Computed values

| Formula | Space group | Case | Method | Remark | Result |
|---|---|---|---|---|---|
| tetragonal tin monoxide | - | H in an interstitial position adjacent to H in an interstitial position (Hᵢ–Hᵢ), charge 0, C4v symmetry, local vibrational mode: the highest of 3, mainly a stretch of H-H | PBEsol at r²SCAN's lattice | - | harmonic wavenumber 3808 cm-1 |
| hydroxylated monoclinic HfO2(-111), with 2.3 terminal OH and 2.3 bridging OH per nm² | - | band of the Si-O stretch of O bonded to three Hf and Si (mixed with the bend of OH bonded to two Hf; 2 modes per cell) at the reacting site after the step O-H* + Si2Cl6 → O-Si(SiCl3)Cl2* + HCl (SiCl3 = trichlorosilyl), 1.3 nm² cell | r²SCAN+rVV10 | such values missed their lab check in r2SCAN+rVV10; the product may have lower forms | harmonic wavenumber (intensity-weighted mean) 666 cm-1; harmonic wavenumber with D in place of H 605 cm-1 |
| cubic gallium arsenide | - | Ga antisite on the As site adjacent to N at the As position (Ga_As–N_As), charge -1, Cs symmetry, local vibrational mode: the 2nd highest of 3 | PBEsol at r²SCAN's lattice | the cell may be too small | harmonic wavenumber (64-site cell, one k-point) 437 cm-1 |
| clean Rh(111) surface | - | band of the skeletal bend at CH bonded to two C and Rh (mixed with the antisymmetric Rh-C stretch of CH bonded to two C and Rh; Rh-C stretch of CH bonded to two C and Rh; the 3rd highest in wavenumber of 3 such; one mode per cell) at the reacting site before the step C5H5* + H* → CpH (earlier: CpH dissociates at a bond to H), cell area 1.0 nm² | r²SCAN+rVV10 | such values missed their lab check in r2SCAN+rVV10 | harmonic wavenumber 395 cm-1; harmonic wavenumber with D in place of H 379 cm-1 |
| α-cristobalite SiO2(101) with 4.9 single silanols per nm² | - | band of the Si-O stretch of OH bonded to Si (mixed with the bend of OH bonded to Si; motion of the slab's own bonds; the highest in wavenumber of 3 such; one mode per cell) at the reacting site after the step O-HfBr3* + H → O-HfBr2* + HBr (earlier: HfBr4 binds at O-H and loses Br as HBr), 1.6 nm² cell | GGA-PBEsol | such values missed their lab check in r2SCAN+rVV10; the product may have lower forms | harmonic wavenumber 954 cm-1 |
| hydroxylated α-Al2O3(0001), with 15.3 bridging OH per nm² | - | band of the antisymmetric deformation of CH3 bonded to C (2 modes per cell) at the reacting site after the step O-SiMe3* + ZnEt2 → O-ZnEt* + SiMe3Et (earlier: SiMe3(NMe2) binds at O-H and loses NMe2 as HNMe2), 1.4 nm² cell | r²SCAN+rVV10 | such values missed their lab check in r2SCAN+rVV10; the product may have lower forms | harmonic wavenumber (intensity-weighted mean) 1489 cm-1; harmonic wavenumber with D in place of H 1073 cm-1 |
| β-Si3N4(0001) with 6.0 NH2 and 6.0 NH per nm² | - | band of the skeletal bend at C bonded to O and Ru (mixed with the antisymmetric Ru-C stretch of C bonded to O and Ru; skeletal bend at Ru bonded to six C and N; the lower in wavenumber of 2 such; one mode per cell) at the reacting site after the step Ru(chd)(CO)3 → Ru(chd)(CO)2* + CO (chd = 1,3-cyclohexadiene), 1.5 nm² cell | GGA-PBEsol | such values missed their lab check in r2SCAN+rVV10; the product may have lower forms | harmonic wavenumber 451 cm-1 |
| hydroxylated anatase TiO2(001), with 4.7 terminal OH per nm² | - | band of the torsion of OH bonded to Ti (the lower in wavenumber of 2 such; 2 modes per cell), 1.3 nm² cell | rev-vdW-DF2 | such values missed their lab check in r2SCAN+rVV10; the real surface's full reconstruction is left out | harmonic wavenumber (intensity-weighted mean) 545 cm-1 |
| wurtzite GaN | P63mc | Mg on Ga's site next to interstitial F, charge 0, Cs symmetry, local vibrational mode: the 6th highest of 6, in a phonon gap | r²SCAN | its lab check passed, but had no case like this | harmonic wavenumber 379 cm-1; harmonic wavenumber (²⁶Mg in place of ²⁴Mg at the defect's Mg) 373 cm-1 |
| wurtzite ZnO | P63mc | Ag on Zn's site next to Si on Zn's site, charge +2, C1 symmetry, local vibrational mode: the 2nd highest of 4 | PBEsol at r²SCAN's lattice | its lab check passed, but had no case like this | harmonic wavenumber 793 cm-1 |
| zincblende cadmium telluride | - | Ag at the Cd position adjacent to P at the Te position (Ag_Cd–P_Te), charge -1, C3v symmetry, local vibrational mode: the highest of 2, 2-fold degenerate | r²SCAN | a nearby empty level may soften the modes too much | harmonic wavenumber 280 cm-1; harmonic wavenumber (64-site cell, one k-point) 294 cm-1 |
| 2H-molybdenum disulfide | - | Cl at the S position adjacent to N at the S position (Cl_S–N_S), 2H polytype, at the measured lattice, charge 0, C3v symmetry, local vibrational mode: the 3rd highest of 3, mostly of atoms other than the defect's N, in a phonon gap | HSE | its lab check passed, but had no case like this | harmonic wavenumber 263 cm-1 |
| bare InAs(110) | - | band of the In-Cl stretch of Cl bonded to In (one mode per cell) at the reacting site after the step MoO2Cl2 → MoO2Cl* + Cl*, 1.6 nm² cell | GGA-PBEsol | the product may have lower forms | harmonic wavenumber 313 cm-1 |
| a-InGaZnO₄ (6.9 OH/nm²) | - | band of the bend of OH bonded to In and Zn (the higher in wavenumber of 2 such; one mode per cell) at the reacting site before the step O-H* + O-SiH2(NEt2)* → (O)2SiH2* + HNEt2 (earlier: SiH2(NEt2)2 binds at O-H and loses NEt2 as HNEt2), cell area 1.2 nm² | rev-vdW-DF2 | such values missed their lab check in r2SCAN+rVV10; one small patch, and a learned potential made the glass | harmonic wavenumber 892 cm-1 |
| silicon (001) (clean, 2x1 reconstruction) | - | band of the symmetric Si-C stretch of CH bonded to three Si (mixed with the Si-P stretch of PH2 bonded to Si; one mode per cell) at the reacting site after the step PH3(g) → PH2* + H* (at the two atoms of one dimer (bare Si and bare C)), cell area 2.4 nm² | r²SCAN+rVV10 | the product may have lower forms; less sure, as it couples to atoms that were held | harmonic wavenumber 490 cm-1 |
| Ru(0001) with 0.25 ML of O in hcp hollows, (2×2) | - | band of the antisymmetric deformation of CH3 bonded to Al and Ru (the lower in wavenumber of 2 such; one mode per cell) at the reacting site after the step AlMe3 → AlMe2* + Me*, cell area 1.0 nm² | rev-vdW-DF2 | such values missed their lab check in r2SCAN+rVV10; the product may have lower forms | harmonic wavenumber 1314 cm-1 |
| clean Mo(110) surface | - | band of the symmetric Mo-C stretch of C bonded to three Mo, O and Ru (mixed with the antisymmetric Ru-C stretch of C bonded to three Mo, O and Ru; the lower in wavenumber of 2 such; one mode per cell) at the reacting site after the step Ru(dmbd)(CO)3 → Ru(dmbd)(CO)2* + CO* (dmbd = 2,3-dimethylbutadiene), cell area 1.1 nm² | rev-vdW-DF2 | such values missed their lab check in r2SCAN+rVV10; the product may have lower forms | harmonic wavenumber 534 cm-1 |
| bare W(110) | - | band of the C-O stretch of O bonded to C and W (mixed with the antisymmetric deformation of CH3 bonded to C; the higher in wavenumber of 2 such; one mode per cell) at the reacting site after the step Ru(dmbd)(CO)3 → Ru(dmbd)(CO)2* + CO* (dmbd = 2,3-dimethylbutadiene), 1.1 nm² cell | r²SCAN+rVV10 | such values missed their lab check in r2SCAN+rVV10; the product may have lower forms | harmonic wavenumber 1446 cm-1 |
| diamond-cubic germanium | Fd3̄m | substitutional In impurity adjacent to a substitutional Si impurity (In_Ge–Si_Ge), at the measured lattice, charge -1, C3v symmetry, local vibrational mode: the highest of 2, 2-fold degenerate | HSE | - | harmonic wavenumber (64-site cell, one k-point) 404 cm-1 |
| baddeleyite (zirconia) | - | C at the O position adjacent to Ga at the Zr position (C_O–Ga_Zr), charge +3, at a 3-fold site of O, C1 symmetry, local vibrational mode: the 2nd highest of 3 | HSE06 at r²SCAN's lattice | its lab check passed, but had no case like this | harmonic wavenumber 1469 cm-1 |
| hexagonal lanthanum oxide | - | Hf at the La position adjacent to the O self-interstitial (Hf_La–Oᵢ), charge +1, at a 6-fold site of O, C1 symmetry, local vibrational mode: the only one found about its light atoms, mainly a stretch of O-O | RPBE at r²SCAN's lattice | its lab check passed, but had no case like this | harmonic wavenumber 866 cm-1 |
| H-terminated Si₀.₅Ge₀.₅(100)-(2×1) (one H per dimer atom) | - | band of the bend of SiH bonded to three Ge (2 modes per cell) at the reacting site before the step Si-H* + Hf(NEtMe)4 → Si-Hf(NEtMe)3* + HNEtMe, cell area 1.2 nm² | GGA-PBEsol | one random arrangement of the alloy | harmonic wavenumber (intensity-weighted mean) 575 cm-1 |
| tetragonal rutile tin dioxide | - | N at the O position adjacent to H in an interstitial position (N_O–Hᵢ), charge 0, Cs symmetry, local vibrational mode: the 2nd highest of 4, a bend or wag of H across its bond to N | r²SCAN | - | harmonic wavenumber 1222 cm-1; harmonic wavenumber (D in place of the defect's H) 901 cm-1; harmonic wavenumber (¹⁵N in place of ¹⁴N at the defect's N) 1220 cm-1 |
| clean Si₀.₂₅Ge₀.₇₅(001)(2×1) | - | band of the torsion of BH2 bonded to Si (one mode per cell) at the reacting site after the step BH3(g) → BH2* + H* (at the two atoms of one dimer (bare Si and bare Si)), cell area 2.5 nm² | r²SCAN+rVV10 | the product may have lower forms | harmonic wavenumber 485 cm-1; harmonic wavenumber with D in place of H 367 cm-1 |